Computed values

When CoPdAs₄ [#10] is calculated with r2SCAN meta-GGA, the σ_abs/V for a small spherical nanoparticle in water at λ = 400–700 nm is 9.0 μm²/μm³ and the σ_abs/V for a small spherical nanoparticle in water at λ = 700–1350 nm is 3.4 μm²/μm³.
We ran r2SCAN meta-GGA on RuCuP [#31] and found that its σ_abs/V for a small spherical nanoparticle in water at λ = 400–700 nm is 16 μm²/μm³ and its σ_abs/V for a small spherical nanoparticle in water at λ = 700–1350 nm is 6.1 μm²/μm³.
We ran r2SCAN meta-GGA on Hf₃ZrGe₂ [#42] and found that its σ_abs/V for a small spherical nanoparticle in water at λ = 400–700 nm is 13 μm²/μm³ and its σ_abs/V for a small spherical nanoparticle in water at λ = 700–1350 nm is 5.4 μm²/μm³.
When Nb₂VRu₅ [#55] is calculated with r2SCAN meta-GGA, the σ_abs/V for a small spherical nanoparticle in water at λ = 400–700 nm is 5.9 μm²/μm³ and the σ_abs/V for a small spherical nanoparticle in water at λ = 700–1350 nm is 2.9 μm²/μm³.
When NiRhSn₂ [#164] is calculated with r2SCAN meta-GGA, the σ_abs/V for a small spherical nanoparticle in water at λ = 400–700 nm is 20 μm²/μm³ and the σ_abs/V for a small spherical nanoparticle in water at λ = 700–1350 nm is 5.8 μm²/μm³.
We ran r2SCAN meta-GGA on La₈CuZn₂ [#12] and found that its σ_abs/V for a small spherical nanoparticle in water at λ = 400–700 nm is 16 μm²/μm³ and its σ_abs/V for a small spherical nanoparticle in water at λ = 700–1350 nm is 3.5 μm²/μm³.
When La2Y4Sb3N2 [I4/mmm] is calculated with r²SCAN+rVV10, the σ_abs/V for a small spherical nanoparticle in water at λ = 400–700 nm is 11 μm²/μm³ and the σ_abs/V for a small spherical nanoparticle in water at λ = 700–1350 nm is 11 μm²/μm³.
When Ca2MgAg3 [P-3m1] is calculated with r2SCAN meta-GGA, the σ_abs/V for a small spherical nanoparticle in water at λ = 400–700 nm is 45 μm²/μm³ and the σ_abs/V for a small spherical nanoparticle in water at λ = 700–1350 nm is 2.3 μm²/μm³.
We ran r2SCAN meta-GGA on LaRh₃Ge₂ [#191] and found that its σ_abs/V for a small spherical nanoparticle in water at λ = 400–700 nm is 18 μm²/μm³ and its σ_abs/V for a small spherical nanoparticle in water at λ = 700–1350 nm is 4.4 μm²/μm³.
When Ti₄AgIn₃ [#139] is calculated with r2SCAN meta-GGA, the σ_abs/V for a small spherical nanoparticle in water at λ = 400–700 nm is 16 μm²/μm³ and the σ_abs/V for a small spherical nanoparticle in water at λ = 700–1350 nm is 5.2 μm²/μm³.
We ran r2SCAN meta-GGA on RhCu2Zn [I-4m2] and found that its σ_abs/V for a small spherical nanoparticle in water at λ = 400–700 nm is 17 μm²/μm³ and its σ_abs/V for a small spherical nanoparticle in water at λ = 700–1350 nm is 5.6 μm²/μm³.
We ran r2SCAN meta-GGA on Ta2NiB2 [Immm] and found that its σ_abs/V for a small spherical nanoparticle in water at λ = 400–700 nm is 14 μm²/μm³ and its σ_abs/V for a small spherical nanoparticle in water at λ = 700–1350 nm is 5.5 μm²/μm³.